Simulation summary

formula	space group	case	theory	remark	result
Sc$_2$TaRh$_9$	P4/mmm	neutral Sc-site vacancy, relative to the pure elements, supercell of 48 atoms	BEEF-vdW	doubtful: it includes the strain energy of another functional's geometry	ΔE$_f$ 4.1 eV
CaRh$_2$Si$_2$	I4/mmm	substitutional Ge on the Si site, 1-in-10 replacement	DFT-HSE06	-	ΔE$_{sub}$ 0.4 eV